{"compound": "KLiCdS2", "space_group": "P3m1", "method": "r2SCAN", "atomic volume [Å³/atom]": 23.3}
{"compound": "trigonal TiHf3S5Se3", "space_group": "P3m1, No. 156", "method": "optB86b-vdW", "remark": "doubtful: it includes the strain energy of another functional's geometry", "formation energy [eV atom⁻¹]": -1.52}
{"compound": "rhombohedral Cd3Zn4Se7 (cadmium zinc selenide)", "space_group": "R3m, No. 160", "method": "LDA", "formation energy [eV atom⁻¹]": -0.59}
{"compound": "rhombohedral TiTaAuC (titanium tantalum gold carbide)", "space_group": "R3m, No. 160", "method": "LDA", "DOS within ~0.2 eV of E_F [states/eV per atom]": 0.380, "mean carrier speed at the Fermi energy [10⁵ m/s]": 2.408}
{"compound": "tetragonal AlNbO4 (aluminum niobate)", "space_group": "I-4m2, No. 119", "method": "HSE06", "atomic volume [Å³/atom]": 11.3}
{"compound": "tetragonal Mg3BN3 (magnesium boron nitride)", "space_group": "P4/mmm, No. 123", "system": "started as P4/mmm", "method": "AM05", "remark": "doubtful: the gap is so narrow that the bands may be inverted", "electron effective mass [m_0]": 0.25}
{"compound": "tetragonal CuAl3As2Se2", "space_group": "P-4m2, No. 115", "method": "PET-OMat-S (machine-learned potential)", "lowest Γ-point phonon frequency excluding acoustic modes (imaginary reported as negative) [cm^-1]": 60.79, "κ_l,avg (300 K) [W/(m·K)]": 8.586, "in-plane (⊥ c) lattice thermal conductivity at room temperature [W/(m·K)]": 10.30, "κ_L,c(300 K) [W/(m·K)]": 5.164, "average lattice thermal conductivity of the isotopically pure crystal at room temperature [W/(m·K)]": 8.701}
{"compound": "Ir4Sb3AsTe4", "space_group": "Cm", "method": "PBEsol", "atomic volume [Å³/atom]": 22.2}
{"compound": "ZrTiAu", "space_group": "I4mm", "method": "PET-OMat-S (machine-learned potential)", "B_0 [GPa]": 123}
{"compound": "tetragonal LaIrSiP", "space_group": "P4/nmm, No. 129", "method": "LAK", "formation energy [eV atom⁻¹]": -1.30}
{"compound": "cubic HfZr3N (hafnium zirconium nitride)", "space_group": "Pm-3m, No. 221", "method": "LDA", "DOS within ~0.2 eV of E_F [states/eV per atom]": 0.864}
{"compound": "trigonal Zr2Pt2Se7Te", "space_group": "P3m1, No. 156", "system": "+0.5% uniaxial strain along [1-100]", "method": "rVV10", "remark": "without LO-TO splitting", "highest optical phonon frequency at Γ [cm^-1]": 240}
{"compound": "monoclinic HfZrTi2Ni4Ge4", "space_group": "Pm, No. 6", "method": "PBEsol", "remark": "without LO-TO splitting", "highest optical phonon frequency at Γ [cm^-1]": 294}
{"compound": "tetragonal Ta4RuCo intermetallic", "space_group": "I422, No. 97", "method": "SG4", "atomic volume [Å³/atom]": 16.0}
{"compound": "Sr2MgBN3", "space_group": "P4/mmm", "method": "LDA", "electron effective mass [m_0]": 0.21}
{"compound": "HfAg5", "space_group": "P4/mmm", "system": "+1% biaxial strain in the (001) plane", "method": "HSE06", "DOS within ~0.2 eV of E_F [states/eV per atom]": 0.474, "average in-plane normal stress (+ tensile, − compressive) [GPa]": 0.874}